Computed values

compound & symmetry & system & method & density of states within about 0.4 eV of the Fermi level [states/eV per atom] \\
\hline
Pt$_3$Ni$_4$Ge$_3$Si & #156 & Sb-for-Ge substitution (Sb$_{Ge}$) (next to 3 Ni and 3 Pt), 16.7% Sb doping & MS2 & 0.430 \\